Relaxed structures from a DFT study of an N vacancy near the interface of Si3N4 on GaN(1-100)

They can include metastable forms and reference structures, such as a clean host or a free molecule. Learned potentials proposed many of the starting structures, and made any amorphous part.

A periodic cell (Ga160H36N299Si100, net moment 1 μB), relaxed in HSE06:
595
Lattice="12.7344 10.3688 0 -12.7344 10.3688 0 -0.7444 -0.0573 24.4299" pbc="T T T"
H 7.707 9.898 -0.002
Ga -7.94 12.733 0.318
Ga -4.911 12.958 0.434
Ga -1.814 2.438 0.533
N 4.539 4.408 0.515
Ga -1.781 12.807 0.524
Ga 4.682 12.783 0.454
Ga 7.778 12.955 0.452
N 4.558 14.83 0.525
N -11.288 9.63 0.638
N 1.433 9.611 0.62
N -1.911 4.457 0.749
N -5.046 4.6 0.695
N 1.272 4.623 0.702
N -1.878 9.69 0.688
N 10.844 9.684 0.701
Ga 1.47 12.894 0.661
N -1.904 14.825 0.749
N 1.294 14.944 0.695
N -5.042 14.967 0.694
N -7.928 9.644 0.816
Ga 1.476 2.558 0.857
Ga -8.169 7.728 0.928
Ga -1.898 7.726 0.93
Ga 1.278 7.688 0.912
Ga 4.55 7.744 0.929
N 4.737 9.684 0.855
Ga -1.896 18.091 0.934
Ga 1.291 18.071 0.914
Ga -5.015 7.701 0.956
Ga 7.711 7.702 0.961
N -4.938 9.639 0.969
N 7.767 9.641 0.982
Ga -0.187 10.334 1.521
Ga 12.541 10.333 1.533
N -6.459 12.343 1.547
N -3.384 12.314 1.538
N 9.32 12.313 1.548
N -0.247 1.91 1.579
Ga 2.934 5.135 1.582
Ga 3.033 10.336 1.64
Ga -9.606 10.406 1.616
N -0.187 12.289 1.556
N 3.095 12.296 1.602
N 6.248 12.353 1.581
Ga 2.953 15.501 1.575
Ga -3.46 5.132 1.737
Ga 6.098 5.109 1.677
Ga -0.308 5.155 1.703
Ga -3.364 10.375 1.733
Ga 9.351 10.375 1.74
Ga -3.455 15.503 1.737
Ga -0.289 15.516 1.691
Ga 6.104 15.485 1.685
N -6.62 7.049 1.839
N 6.099 7.046 1.832
N 2.914 7.088 1.754
Ga -6.485 10.404 1.781
Ga 6.221 10.417 1.796
N -0.312 17.473 1.846
N 2.921 17.451 1.75
N -3.449 7.071 1.877
N -0.321 7.111 1.851
N -3.453 17.439 1.876
Ga 2.862 2.56 3.324
N 2.954 4.531 3.445
N -0.212 9.723 3.424
Ga -6.594 12.935 3.429
Ga -3.41 12.922 3.44
Ga -0.219 12.91 3.435
Ga 3.017 12.926 3.448
Ga 9.319 12.922 3.449
N 2.965 14.881 3.44
N -0.219 20.081 3.428
Ga -0.252 2.538 3.454
N -3.44 4.494 3.547
N -0.261 4.493 3.518
N -9.761 9.707 3.452
N 2.972 9.697 3.475
Ga 6.171 12.935 3.458
N -6.618 14.871 3.501
N -3.436 14.861 3.544
N -0.247 14.862 3.511
N 6.121 14.874 3.511
Ga -6.609 7.749 3.616
Ga -3.428 7.75 3.646
Ga 2.932 7.732 3.571
Ga 6.122 7.742 3.616
Ga 9.306 7.747 3.647
Ga -0.263 7.764 3.623
N -6.574 9.716 3.578
N -3.383 9.715 3.55
N 6.16 9.707 3.587
N 9.347 9.709 3.556
Ga -0.261 18.125 3.62
Ga 2.935 18.109 3.56
N -8.23 12.316 4.32
N -1.83 1.923 4.407
N 1.339 1.922 4.404
Ga 1.354 5.144 4.409
Ga 4.521 5.148 4.423
Ga -11.367 10.345 4.375
Ga -1.777 10.348 4.424
Ga 1.373 10.348 4.383
Ga 4.547 10.345 4.443
Ga 10.952 10.344 4.428
Ga -8.2 10.364 4.418
N -5.003 12.302 4.392
N -1.81 12.297 4.388
N 1.392 12.302 4.369
N 4.583 12.296 4.413
N 7.746 12.297 4.417
Ga 1.367 15.51 4.403
Ga 4.529 15.524 4.429
Ga -1.838 5.142 4.466
Ga -5.027 5.153 4.463
N -8.215 7.109 4.489
N -5.027 7.105 4.528
N -1.839 7.099 4.535
N 1.344 7.103 4.484
N 4.519 7.105 4.493
N 7.705 7.099 4.525
Ga 7.755 10.348 4.473
Ga -4.98 10.353 4.465
Ga -5.028 15.516 4.455
Ga -1.831 15.508 4.459
N -1.837 17.463 4.532
N 1.352 17.469 4.478
Ga 1.365 2.559 6.246
N -11.366 9.698 6.225
N 1.369 9.703 6.23
Ga -8.2 12.938 6.21
Ga 1.379 12.928 6.235
Ga -1.815 2.552 6.268
N -5.019 4.514 6.293
N -1.833 4.504 6.301
N 1.367 4.513 6.258
N 4.54 4.519 6.263
Ga -5.02 7.75 6.342
Ga -1.835 7.74 6.346
Ga 1.356 7.742 6.306
Ga 4.534 7.75 6.317
Ga 7.714 7.744 6.341
Ga -8.201 7.758 6.311
N -8.2 9.718 6.251
N -4.99 9.706 6.279
N -1.789 9.7 6.263
N 4.538 9.707 6.271
N 7.745 9.7 6.287
N 10.944 9.695 6.266
Ga -5.003 12.934 6.254
Ga -1.809 12.922 6.255
Ga 4.565 12.939 6.263
Ga 7.739 12.934 6.273
N -5.02 14.881 6.286
N -1.829 14.871 6.294
N 1.375 14.882 6.253
N 4.546 14.891 6.27
Ga -1.833 18.105 6.344
Ga 1.359 18.109 6.301
N -0.216 1.917 7.2
Ga -3.431 5.141 7.229
Ga -0.225 5.135 7.2
Ga 2.955 5.153 7.201
Ga 6.126 5.154 7.215
N -6.617 7.117 7.242
N -3.435 7.096 7.248
N -0.232 7.093 7.222
N 2.944 7.108 7.222
N 6.119 7.11 7.243
Ga -9.793 10.348 7.169
Ga -3.389 10.338 7.17
Ga -0.2 10.333 7.188
Ga 2.945 10.347 7.178
Ga 9.346 10.335 7.176
Ga -6.599 10.357 7.153
Ga 6.142 10.353 7.167
N -9.774 12.303 7.176
N -6.608 12.313 7.175
N -3.404 12.293 7.184
N -0.206 12.288 7.185
N 2.966 12.303 7.185
N 6.147 12.309 7.212
N 9.332 12.29 7.202
Ga -3.43 15.507 7.221
Ga -0.221 15.503 7.194
Ga 2.959 15.524 7.203
Ga 6.129 15.53 7.222
N -3.434 17.461 7.246
N -0.229 17.459 7.219
N 2.947 17.479 7.22
Ga -0.201 20.7 7.188
N -0.217 4.487 9.037
N 2.977 4.532 9.049
Ga -0.247 7.725 9.046
Ga -9.787 7.756 9.044
Ga 2.947 7.754 9.046
N -9.78 9.713 9.004
N -6.591 9.728 8.966
N -3.395 9.681 8.981
N -0.187 9.682 9.024
N 2.955 9.711 9.01
N 6.146 9.723 8.977
N 9.339 9.678 8.986
Ga -3.398 12.92 9.041
Ga -0.197 12.903 9.047
Ga -9.759 12.951 9.026
Ga -6.587 12.959 9.044
Ga 2.976 12.952 9.033
N -0.214 14.855 9.031
Ga -0.246 18.092 9.044
N -0.187 20.049 9.025
Ga -0.201 2.534 9.056
Ga -3.396 2.551 9.055
N -3.447 4.5 9.069
Ga -3.454 7.726 9.079
Ga -6.61 7.77 9.073
Ga 6.127 7.766 9.074
Ga 6.156 12.961 9.068
N -6.597 14.902 9.054
N -3.446 14.868 9.061
N 2.978 14.902 9.05
N 6.139 14.905 9.062
Ga -3.453 18.092 9.078
N -1.849 7.049 9.942
N 1.347 7.093 9.949
Ga -1.805 10.29 9.907
Ga 7.751 10.349 9.873
Ga 10.931 10.288 9.91
Ga -8.175 10.401 9.866
Ga -4.987 10.351 9.865
Ga 4.562 10.4 9.871
Ga -1.828 15.462 9.947
N -1.846 17.416 9.941
N 1.348 17.462 9.948
N -1.794 1.875 9.976
N 1.414 1.908 9.992
Ga -1.829 5.094 9.954
Ga 1.373 5.131 9.963
Ga -5.031 5.155 10.046
Ga 4.57 5.174 10.011
N -8.207 7.13 9.984
N -5.048 7.107 10.038
N 4.529 7.127 9.982
N 7.689 7.104 10.037
Ga -11.341 10.322 9.99
Ga 1.393 10.322 9.992
N -1.794 12.246 9.965
N -4.986 12.315 9.981
N 1.412 12.278 9.992
N 7.753 12.313 10
N -8.188 12.36 10.001
N 4.547 12.361 10.009
Ga -5.032 15.521 10.038
Ga 1.373 15.501 9.962
Ga 4.57 15.545 10.015
N -4.98 9.686 11.633
N 7.756 9.684 11.639
N -8.124 9.78 11.639
N 4.612 9.779 11.643
N -1.789 9.588 11.688
N 10.944 9.586 11.69
Ga -1.764 2.457 11.833
Ga 1.457 2.523 11.838
N -1.836 4.4 11.758
N 1.403 4.468 11.786
Ga -1.903 7.644 11.766
Ga 1.294 7.734 11.755
Ga -8.253 7.824 11.786
Ga 4.484 7.822 11.784
Ga -1.763 12.829 11.823
Ga 1.456 12.895 11.836
Ga -4.943 12.964 11.847
N -1.834 14.771 11.753
N 1.403 14.839 11.785
Ga -1.901 18.012 11.766
Ga 1.295 18.104 11.755
N -5.08 4.548 11.909
N 4.607 4.617 11.878
Ga -5.085 7.763 11.896
Ga 7.651 7.761 11.895
N -11.303 9.692 11.854
N 1.431 9.693 11.855
Ga -8.173 13.039 11.867
Ga 4.562 13.04 11.873
Ga 7.794 12.963 11.862
N -5.079 14.916 11.903
N 4.606 14.988 11.882
Ga -6.512 10.414 12.54
Ga 6.224 10.414 12.545
N -0.303 6.962 12.638
Ga -3.378 10.148 12.614
Ga 9.357 10.145 12.621
N -6.564 12.335 12.64
N 6.169 12.335 12.649
N -0.3 17.334 12.642
Ga -0.237 4.96 12.712
N 2.853 7.099 12.703
Ga -12.966 10.246 12.747
Ga -0.231 10.25 12.747
Ga -0.237 15.334 12.71
N 2.851 17.471 12.71
N -0.097 1.851 12.756
Ga -3.406 4.958 12.792
Ga 2.943 5.164 12.762
N -3.467 6.941 12.766
Ga -9.599 10.334 12.765
Ga 3.136 10.334 12.766
N -3.356 12.109 12.782
N 9.378 12.105 12.793
N -0.099 12.226 12.752
Ga -3.405 15.328 12.787
Ga 2.941 15.537 12.764
N -3.466 17.311 12.766
N -6.736 7.372 12.934
N 6 7.37 12.933
Ga -6.618 5.301 13.042
Ga 6.117 5.299 13.04
N -9.703 12.297 12.982
N 3.032 12.299 12.981
H -6.569 12.514 13.643
H 6.159 12.511 13.653
N -8.889 9.165 14.136
N 3.846 9.163 14.136
H -0.763 9.875 14.14
H -0.771 20.24 14.137
Si -10.064 7.984 14.235
Si 2.675 7.979 14.227
N -3.769 9.198 14.197
N 8.963 9.198 14.205
Si -0.297 7.42 14.305
Si -0.295 17.796 14.309
N -3.431 3.882 14.375
N -0.305 4.045 14.356
N 3.173 4.347 14.414
Si -3.457 7.542 14.443
Si -7.278 8.553 14.353
Si 5.458 8.552 14.352
N -6.36 9.969 14.366
N 6.374 9.968 14.371
N -3.427 14.255 14.371
N -0.301 14.423 14.355
N 3.17 14.72 14.416
Si -3.457 17.911 14.443
Si -3.152 2.192 14.512
Si -0.104 2.384 14.463
Si -3.152 12.565 14.502
Si -0.103 12.761 14.459
N 1.062 8.446 14.616
N 1.06 18.826 14.625
Si -9.825 13.035 14.654
Si 2.911 13.037 14.651
N -1.854 7.507 14.965
N -6.716 15.367 14.99
N 6.016 15.371 14.991
N -1.854 17.879 14.965
N -1.566 1.776 15.123
N -1.567 12.152 15.115
Si -4.853 10.041 15.177
Si 7.88 10.041 15.186
N 1.402 2.148 15.404
N 0.286 6.291 15.432
N 1.401 12.519 15.397
N 0.288 16.672 15.443
H -1.561 0.856 15.542
Si 4.476 4.426 15.528
N -4.312 6.318 15.489
H -1.56 11.23 15.533
Si 4.474 14.799 15.529
N -4.311 16.689 15.489
N -4.145 11.598 15.616
N 8.588 11.597 15.63
N 2.881 7.148 15.69
N 2.877 17.531 15.702
N -7.158 7.58 15.755
N 5.579 7.576 15.752
N -8.474 13.029 15.818
N 4.268 13.031 15.811
Si -3.552 4.682 15.86
Si -0.361 4.825 15.856
H -1.798 7.268 15.947
Si -3.548 15.054 15.857
Si -0.357 15.203 15.855
H -1.797 17.65 15.949
Si -5.975 6.307 16.03
Si 6.761 6.306 16.029
Si 1.28 7.448 16.096
Si 1.276 17.833 16.112
N -1.956 4.849 16.521
N -5.031 9.037 16.532
N 7.698 9.045 16.546
H -5.4 13.891 16.473
H 7.329 13.89 16.471
N -1.954 15.235 16.519
Si -8.536 7.126 16.7
Si 4.201 7.119 16.692
H -6.004 8.786 16.67
H 6.725 8.787 16.678
N -4.476 3.558 16.886
N -10.51 10.481 16.914
N 2.229 10.481 16.903
N -4.468 13.925 16.882
N 4.268 5.377 16.988
N 4.264 15.75 16.99
Si 1.62 1.758 17.149
H 1.574 4.876 17.129
Si 1.62 12.125 17.139
H 1.579 15.24 17.123
N 0.639 4.501 17.242
N 0.642 14.87 17.237
Si -4.07 12.246 17.284
Si 8.656 12.251 17.299
Si -8.317 12.617 17.482
Si 4.421 12.616 17.475
N 0.806 8.023 17.574
H -2.813 9.769 17.568
H 9.911 9.78 17.592
N 0.809 18.401 17.599
N -6.12 6.257 17.89
N 6.615 6.26 17.89
Si -4.189 9.459 17.933
Si -11.692 9.734 17.887
Si 1.043 9.723 17.864
N -0.685 9.943 17.948
Si 8.533 9.468 17.95
N -7.945 10.976 18.028
N 4.784 10.976 18.029
N -0.686 20.316 17.972
Si -1.857 5.327 18.134
N -8.891 8.112 18.088
N 3.849 8.102 18.078
Si 3.434 9.847 18.101
Si -9.301 9.857 18.111
N 2.846 12.893 18.142
Si -1.857 15.713 18.133
Si 5.379 5.095 18.248
N -9.89 12.885 18.164
N -7.107 13.664 18.23
N 5.62 13.666 18.238
N 0.241 1.995 18.283
N -2.635 2.112 18.289
N -1.807 7.021 18.317
N -4.982 11.028 18.281
N 7.739 11.037 18.303
N 0.241 12.362 18.271
N -2.627 12.477 18.275
Si 5.372 15.466 18.252
N -1.799 17.404 18.344
Si -0.64 8.208 18.475
Si -0.631 18.589 18.514
Si -1.234 1.051 18.723
Si 0.377 3.695 18.732
Si -1.228 11.413 18.709
Si 0.373 14.062 18.723
H 2.346 6.19 18.869
N -4.256 8.068 18.946
H 2.334 16.57 18.883
N -3.387 5.125 18.985
N 8.468 8.072 18.958
Si -6.508 10.641 19.001
Si 6.21 10.648 19.024
N -3.389 15.503 18.977
N 2.099 9.85 19.241
N -1.154 14.58 19.24
N -1.151 4.204 19.255
Si -5.859 7.503 19.259
Si 6.864 7.509 19.269
N -10.63 9.882 19.262
Si -2.762 3.513 19.425
Si -3.182 6.835 19.393
Si 3.432 7.003 19.413
N -6.673 9.002 19.387
N 6.047 9.007 19.399
Si -2.766 13.884 19.403
Si -3.188 17.209 19.398
Si 3.42 17.386 19.421
N 4.779 5.857 19.706
N 4.769 16.236 19.708
Si 2.759 2.885 19.89
N 1.567 4.167 19.924
H -5.207 4.338 19.887
Si -6.924 13.142 19.894
Si 5.8 13.143 19.906
Si 2.761 13.26 19.861
N 1.568 14.539 19.915
H -5.216 14.728 19.892
N -0.131 8.371 20.081
H -7.368 8.931 20.124
H 5.354 8.933 20.137
N -0.116 18.778 20.121
N -1.677 10.827 20.363
N 11.058 10.85 20.38
Si 1.498 8.929 20.522
N -6.681 11.544 20.481
N 6.012 11.545 20.507
N -8.404 13.634 20.497
N 4.317 13.648 20.498
Si -11.227 8.988 20.565
N -5.768 14.216 20.582
N 6.978 14.196 20.58
N 2.837 7.835 20.814
N -9.907 7.856 20.824
N -3.276 13.197 20.926
N -3.257 2.834 20.955
H -0.585 3.268 20.998
N -2.74 6.886 21.01
N -5.821 7.21 20.985
N 6.888 7.229 20.999
N 2.122 12.189 21.006
H -0.658 13.718 20.952
N -2.759 17.255 21.019
Si 4.787 4.799 21.106
N -10.574 12.215 21.093
Si 4.774 15.18 21.106
H -2.038 6.174 21.221
Si -0.847 9.509 21.167
H -2.052 16.547 21.23
Si -0.845 19.911 21.2
H -5.702 6.25 21.266
H 7.014 6.271 21.286
H 2.781 11.525 21.385
Si 1.743 4.989 21.466
H -9.846 11.654 21.52
Si 1.745 15.348 21.462
Si -2.098 1.711 21.591
Si -2.108 12.075 21.554
N -0.633 12.904 21.555
N -0.601 2.5 21.661
N 0.708 9.784 21.808
N 3.351 5.213 21.862
N -12.035 9.857 21.857
Si -4.7 13.603 21.868
Si 8.032 13.596 21.88
N 3.346 15.598 21.87
Si 0.96 12.688 22.152
Si 1.004 2.338 22.257
N 1.157 6.405 22.348
Si -6.793 11.346 22.252
Si 5.888 11.378 22.296
Si -2.932 7.824 22.387
Si -5.766 8.243 22.425
Si 6.94 8.264 22.441
N 1.156 16.754 22.357
Si -2.95 18.197 22.392
H -1.157 3.914 22.482
Si 2.622 7.442 22.501
N -1.74 9.058 22.532
H -1.167 14.276 22.47
Si 2.621 17.802 22.501
N -1.759 19.433 22.539
N -4.201 9.024 22.64
N -6.957 9.56 22.631
N 1.223 3.955 22.688
N 8.514 9.028 22.654
N 5.745 9.586 22.67
N 1.216 14.286 22.662
N -7.163 15.202 22.689
N 5.576 15.213 22.676
N -4.287 4.599 22.858
N -1.284 4.863 22.854
N -5.594 12.459 22.89
N 7.117 12.471 22.906
N -4.287 14.968 22.856
N -1.282 15.216 22.864
N -10.036 9.173 23.108
N 2.693 9.169 23.112
N -8.265 11.578 23.215
N -2.59 11.686 23.192
N 10.126 11.683 23.215
N 4.432 11.618 23.304
Si 0.321 5.222 23.431
Si 4.055 5.267 23.424
Si -2.888 10.016 23.383
Si 9.828 10.015 23.399
Si -11.473 10.114 23.436
Si 1.223 10.075 23.387
Si 0.331 15.562 23.429
Si 4.071 15.651 23.428
Si -5.743 5.322 23.518
Si -8.51 9.877 23.495
Si 4.188 9.917 23.533
Si -5.746 15.696 23.519
Si -2.783 5.157 23.579
N -5.832 7.019 23.638
N 6.889 7.023 23.642
N 1.029 11.755 23.563
Si -2.783 15.526 23.58
N -2.841 6.82 23.735
N -8.992 6.911 23.679
N 3.725 6.894 23.692
N -11.561 11.817 23.71
N -2.844 17.187 23.736
H 0 6.852 24.066
H 0.025 17.195 24.086
H -5.741 9.835 24.414
